DFT results

PET-OMAD-S (machine-learned potential) predicts that tetragonal indium monotelluride in I4/mcm, no. 140 (uniaxial [110] strain of -1.5%) has an E_strain of 0.783 meV per atom and a tension-positive uniaxial stress of -0.547 GPa.
GGA-PBEsol gives GeSi5C6 in Cm an average volume per atom of 11 Å^3/atom.